r2SCAN+U predicts that Fe<sub>4</sub>(PO<sub>4</sub>)<sub>3</sub> (space group C2/c) has a Fe 3d PDOS per atom integrated over occupied states of 6.0, a normalized first moment of the occupied Fe 3d projected density of states about the VBM of -4.83 eV, a P 3p PDOS per atom integrated over occupied states of 1.0, a normalized first moment of the occupied P 3p projected density of states about the VBM of -7.10 eV, an O 2p PDOS per atom integrated over occupied states of 5.1 and a normalized first moment of the occupied O 2p projected density of states about the VBM of -4.91 eV.
DFT-r2SCAN gives Eu<sub>2</sub>Au<sub>6</sub>Al<sub>3</sub> (space group R-3c) a europium site moment of 6.81 μ_B.
r2SCAN+U gives Rb<sub>2</sub>Pu<sub>2</sub>O<sub>5</sub> (space group P4/mmm) an E<sub>f</sub> of -2.8 eV per atom.
DFT-r2SCAN predicts that FrLi<sub>5</sub>(BO<sub>3</sub>)<sub>2</sub> (space group C2/c) has an effective electron mass at 7° to the a* axis of 0.39 m0, a conduction-band effective mass at 7° from the c axis of 0.58 m0 and a conduction-band effective mass along b of 0.61 m0.
DFT-r2SCAN gives Sr<sub>4</sub>InSi<sub>3</sub> (space group Pmm2) a mean ε2 over 800–2500 nm (interband only, no Drude term) of 8.7.
DFT-r2SCAN gives NbVCrMn (space group F-43m) an unscreened plasma energy of the conduction electrons of 5.07 eV, an energy of the lowest plasmon mode of 10.49 eV, a solar absorptance at zero transmittance of 40 %, a luminous transmittance T<sub>lum</sub> for a 10 nm thin film of 15 % and a mean ε2 over 800–2500 nm (interband only, no Drude term) of 32.
DFT-r2SCAN predicts that LaPt<sub>2</sub>In<sub>3</sub> (space group P6/mmm) has a magnitude of the In quadrupole coupling constant of 210 MHz and a highest In NQR frequency of 34.9 MHz.
r2SCAN+rVV10 gives C<sub>19</sub>H<sub>11</sub>BrN<sub>2</sub>O<sub>3</sub> (space group P-1) an energy above the convex hull of 298 meV atom⁻¹, a cohesive energy of the solid of 5.42 eV per atom and a volumetric mass density of 1.65 g/cc.